| Compound | Symmetry | Theory | Result |
|---|---|---|---|
| K2TiW3O12 | R-3m | r2SCAN shifted to the HSE06 gap | real part of the refractive index at 589 nm with the electric field perpendicular to c 2.25; index of refraction along c at a wavelength of 589 nm 2.35 |
| HoCoSi | No. 62 | r2SCAN | mean net atomic charge of Ho from Bader analysis 1.47 e; mean net atomic charge of Co from Bader analysis -0.68 e; mean net atomic charge of Si from Bader analysis -0.79 e |
| Ti$_2$CSb | No. 166 | r2SCAN | formation energy per atom -0.73 eV atom⁻¹ |
| Cs2TlTaO4 | Imm2 | HSE06 | calculated smallest direct band-gap energy E$_g$,dir 5.13 eV; calculated energy gap including spin-orbit interaction 4.62 eV; calculated spin-orbit-corrected direct band-gap energy 4.95 eV |
| SnGeO$_3$ | No. 148 | r2SCAN+rVV10 | C$_{15}$ -6.0 GPa |
| Na$_3$Pu$_3$SnSe$_8$ | No. 166 | r2SCAN+rVV10 | local magnetic moment on Pu 4.76 μ_B; local magnetic moment on Sn 0.04 μ_B |
| Rb$_3$ScU$_2$S$_6$ | No. 12 | r2SCAN+rVV10 | U-site μ$_{spin}$ magnitude (incl. SOC) 2.37 μ_B; net μ$_{spin}$ (SOC) 5.77 μB per formula unit |
| BaLa$_2$Ag$_2$Sn$_2$ | No. 166 | r2SCAN | Im ε$_{inter}$ at ħω = 3 eV 12; Im ε$_{inter}$ at ħω = 5 eV 5.8 |
| HfMo$_2$Fe$_9$ | No. 166 | r2SCAN | bulk modulus 184 GPa |
| ScIrAu2 | P4/mmm | r2SCAN | Im ε$_{inter}$ at ħω = 3 eV 22; Im ε$_{inter}$ at ħω = 5 eV 7.2 |
| La$_4$As$_2$N$_2$Se | No. 12 | r2SCAN+rVV10 | Pugh ratio (K/G) 1.62; v$_l$ 3.89 km/s; transverse sound velocity 2.26 km/s; average sound velocity 2.51 km/s; Debye temperature 248 K; κ$_{ph}$,min 0.52 W/(m K) |
| MgZr$_2$Cu$_2$ | No. 127 | r2SCAN | volume 18.1 Å³/atom |